First-principles data

Crystal  Space group  Case  Functional  Remark  Result
wurtzite AlN  P63mc  B on Al's site next to Be on Al's site, charge 0, spin 1/2, about C1 symmetry, nucleus: Al with 4 N at 1.88 to 1.93 Å, 4.3 Å from the atom with the most spin  HSE06 hybrid DFT  -  quadrupole coupling constant CQ(²⁷Al) 2.36 MHz; η_EFG 0.79; atomic spin population (Voronoi partitioning) 0.010 electrons; site-projected net spin of s character (PAW sphere) 0.001 electrons; p-orbital spin population in the atom's PAW sphere 0.006 electrons; atomic d spin population ρd (PAW sphere) 0.002 electrons
the reaction CH3CH2I* → CH3CHI* + H* on Ru(0001) precovered with 5.9 CH3 per nm²  -  1.02 nm² cell  r2SCAN+rVV10//rev-vdW-DF2  the same calculation in rev-vdW-DF2 missed its lab check on clean surfaces' barriers; the barrier may be too high, as the path starts above the reactants' lowest state  reaction barrier measured from the adsorbed reactant 0.82 eV
zinc-blende InP  F-43m  Be on In's site next to a vacancy of In, in the lowest form on its migration path  r2SCAN meta-GGA  the pair may not be bound; this method missed its lab check  minimum principal component of the elastic dipole tensor, charge state -4, Fermi level at the valence band maximum (positive for expansion) -17.8 eV; elastic dipole tensor, middle principal component, q = -4, EF at VBM, positive if the defect expands the lattice -17.1 eV; largest elastic dipole eigenvalue at charge -4, Fermi energy at the valence-band maximum (positive if the lattice expands) -15.8 eV
a free-standing (010) film of 2 cation layers cut from polar orthorhombic (Pca21) Hf0.5Zr0.5O2  -  polar axis c, Hf and Zr in alternate planes, with 2 H2O taken up on each face per 27 Å² cell  r2SCAN on r2SCAN+rVV10 geometries  not checked against measurements  relative energy (references: bulk monoclinic P21/c and free H2O, 0 K) -78.0 meV per cation
(101)-oriented alpha-cristobalite SiO2 with a silanol number of 4.9 OH/nm2 (all single silanols)  -  reaction Y-O-H* + TiCl4 → Y-O-TiCl3* + HCl (next cycle's ligand exchange; following O-H* + YCp3 → O-Y(C5H5)2* + CpH and then O-Y(C5H5)2* + H2O → O-Y(C5H5)(OH)* + CpH and then O-Y(C5H5)(OH)* + H2O → O-Y(OH)2* + CpH; the grafted Y is bonded to three O and one OH of the surface), 1.63 nm² cell  transition-state theory on RPBE//r2SCAN+rVV10  r2SCAN+rVV10 missed its lab check on barriers; a surface group had already gained or lost an atom, unlike in the equation; the starting fragment isn't quite the equation's  log10 of the rate constant (s⁻¹) for reaction from the adsorbed state at 100 °C 7.2; log10 of the rate constant (s⁻¹) for reaction from the adsorbed state at 200 °C 8.4; log10 of the rate constant (s⁻¹) for reaction from the adsorbed state at 300 °C 9.2; log10 of the rate constant (s⁻¹) for reaction from the adsorbed state at 400 °C 9.8
Pca2₁ HfO2 with 6.25% Mg on cation sites, compensated by vacancies on 3.12% of O sites  -  clamped to the polar phase's (111) plane at 0% biaxial strain, in its own lowest orientation, one quasi-random Hf30Mg2O62 cell  HSE06 on r2SCAN+rVV10 geometries  not checked against measurements  relative energy (polar Pca2_1 film = 0) 0.0 meV per formula unit
perovskite BaZrO3 supercell of 8 formula units with 2 Ba replaced by Gd and another 1 Ba removed  -  lowest arrangement found, stress-free, space group Pmm2, pseudocubic axes a ≤ b ≤ c  r2SCAN+rVV10  not checked against measurements; the cell is polar, so this may be a frozen ferroelectric's response; includes local shifts around the defects  ionic polarization calculated from formal charges 18.2 μC/cm²
hydroxylated hexagonal La2O3(0001) at a coverage of 10.0 OH per nm²  -  reaction OH* + NH3 → NH2* + H2O (surface group's replacement), 1.20 nm² cell  RPBE//r2SCAN+rVV10  not checked against measurements; the product isn't quite the equation's  reaction energy from separated reactants to separated products 1.35 eV; energy of the adsorbed products relative to the separated reactants, before desorption 1.15 eV; ΔE_des of the gaseous product 0.20 eV
bilayer of GaSe-type Ga2SeTe (Se-Ga-Ga-Te from the bottom) in AbbA BaaB stacking  -  sites lettered from the bottom, anions in capitals  optB86b-vdW  not checked against measurements  potential step (top vacuum minus bottom vacuum) 666.4 mV; in-plane rigid-layer mode frequency 12.0 1/cm; layer-breathing phonon frequency with the layers treated as rigid 23.7 1/cm
fluorinated α-Al2O3(0001), with 10.2 F per nm²  -  reaction Al(THF)* + 3 F* → Al vacancy + AlF3(THF)(g) at a top Al atom (originally bonded to 3 F and 3 O), in a rebuilt form of the surface, 1.37 nm² cell  rev-vdW-DF2//r2SCAN+rVV10  not checked against measurements; the surface has many rebuilt forms, and lower ones may exist  desorption energy (E_des) of the etch product 4.56 eV
single S atom adsorbed on monolayer WSe2  -  -  r2SCAN+rVV10  -  shortest interatomic distance to Se at the top of the lowest hopping barrier 2.70 Å; elevation above the unadsorbed surface's outermost atom at the activated state of the easiest hop 2.42 Å; Bader charge at the saddle point for the most favorable hop -0.21 e; adatom spin moment magnitude (Hirshfeld) at the lowest-barrier hopping saddle point 1.52 Bohr magnetons
aqueous-phase Ge–O bond scission by F⁻ in the Ge(OH)3-OSiH3 model cluster for the oxide of SiGe  -  2 further explicit waters, etchant at 1 mol/L, associative path  PBE0-D3(BJ)/SMD//B3LYP-D4  this method missed its lab check; the change with temperature is unreliable  log10 of the reaction rate per bond in 1/s from the Eyring equation at 80 °C with 1 M etchant 5.0